Computed values

| Formula | Space group | Case | Theory | Result | experiment |
|---|---|---|---|---|---|
| Cd<sub>4</sub>Mg<sub>2</sub>YLiTe<sub>8</sub> | P-3m1 | - | HSEsol | computed E<sub>g</sub>^dir 1.98 eV; D<sub>calc</sub> 5.18 g/cm³; energy relative to competing phases 31 meV atom⁻¹ | - |
| RuNaO<sub>2</sub> (10-1) surface | C2/m | - | r2SCAN | work function Φ 3.01 eV | - |
| RhLa<sub>2</sub>Si<sub>3</sub> | P6/mmm | - | r2SCAN | shear modulus G 60 GPa; tensile modulus 150 GPa | - |
| Cu4Zn5Al | R-3m | - | r2SCAN | V/N 12.8 Å3/atom | - |
| Zr3Os2AuSb3 | Imm2 | (100) surface | PBEsol | surface energy γ 1.69 J m-2 | - |
| CeLaSrN<sub>3</sub> | P3m1 | - | r2SCAN | shear modulus G 53 GPa; tensile modulus 138 GPa | - |
| chalcopyrite ZnSnN2 | I-42d | - | r2SCAN+rVV10 | bulk modulus K 156 GPa | - |
| TiMn<sub>2</sub>O<sub>6</sub> | P1 | - | PBEsol+U | optical dielectric constant 8.40; wavenumber of the lowest optical phonon at the Γ point 127 cm⁻¹; ω<sub>max</sub>(Γ) with LO–TO splitting 782 cm⁻¹; Δn(0) 1.99; wavenumber of the lowest infrared-active vibration 127 cm⁻¹ | - |
| ScAl2N3 | Pmn21 | - | r2SCAN | maximum electromechanical coupling coefficient k_t² 18.8 %; d<sub>33</sub>,max 18.7 pC/N; maximum longitudinal piezoelectric stress coefficient 2.77 C m⁻²; maximum e<sub>31</sub>,f 2.47 C m⁻²; maximum piezoelectric voltage constant g<sub>33</sub> 91.1 mV m/N; largest ratio of the squared effective piezoelectric coefficient e<sub>31</sub>,f to the absolute permittivity 34.1 GPa | - |
| TlF-I | - | - | rev-vdW-DF2 | ΔE<sub>f</sub> -1.78 eV per atom | TlF (Pbcm): formation enthalpy = -325 kJ/mol (298 K) |
| ordered Mg<sub>0.25</sub>Hg<sub>0.75</sub>As<sub>4</sub> | P-1 | - | strained cells' levels (r2SCAN, without spin-orbit coupling) | conduction-band deformation potential 1.4 eV | - |
| calcite-type TiBO<sub>3</sub> | - | - | r2SCAN | ΔE<sub>f</sub> -2.86 eV per atom | - |
| In<sub>2</sub>ZnGeN<sub>4</sub> (100) surface | I-42m | - | r2SCAN+rVV10 | surface energy γ 2.24 J m-2 | - |
| V<sub>2</sub>Al<sub>2</sub>PtTe<sub>7</sub> | P3m1 | - | r2SCAN+D4 | ΔE<sub>f</sub> -0.53 eV per atom | - |
| Ti<sub>4</sub>CN<sub>3</sub> | Pm-3m | - | r2SCAN | r2SCAN electron-phonon resistivity at room temperature in the lowest-resistivity direction, including any SOC correction 17.27 micro-ohm cm | - |
| ordered Cd<sub>0.25</sub>Zn<sub>0.75</sub>Sb<sub>2</sub> | C2 | temperature: 900, bands: hse06, carriers: electrons, doping: 19 | AMSET without the carriers' screening of phonons (r2SCAN's bands fitted to HSE06's, with spin-orbit coupling) | inverse electron lifetime due to polar phonons in the impurity-free crystal at 900 K 25.6 per ps; thermoelectric power from AMSET for 10¹⁹ electrons/cm³ at 900 K -482 μV/K | - |
| Sc<sub>2</sub>PbBa<sub>2</sub>S<sub>6</sub> (010) surface | C2/c | - | r2SCAN | surface energy γ 0.45 J m-2 | - |
| Pd<sub>4</sub>CuO<sub>5</sub> | C2/c | - | r2SCAN+U | energy relative to competing phases 3 meV atom⁻¹ | - |
| Au<sub>3</sub>SbO<sub>4</sub> | I-42m | - | r2SCAN | ΔE<sub>f</sub> -0.07 eV per atom | - |
| NaPd3HgPb4 | P6/mmm | - | r2SCAN | bulk modulus K 52 GPa | - |
| V2Mo6MnFe | R3m | (0001) surface | r2SCAN | surface energy γ 2.77 J m-2 | - |
| Ru<sub>2</sub>HfSc<sub>2</sub>La<sub>2</sub>Ba<sub>2</sub>As<sub>2</sub>O<sub>8</sub> | I4/mmm | - | r2SCAN | computed band gap 0.00 eV | - |
| Ir<sub>2</sub>RhNi<sub>2</sub> (001) surface | Cmcm | - | r2SCAN | work function Φ 5.25 eV | - |
| YCa<sub>3</sub>O<sub>4</sub> | R-3m | - | r2SCAN, for the best-conducting or the mean polarisation | threshold energy for interband transitions to give ε″ = 1 (most conductive or averaged polarisation) 1.18 eV; lowest plasmon excitation energy (polarization-averaged or polarized along the best-conducting direction) 2.21 eV | - |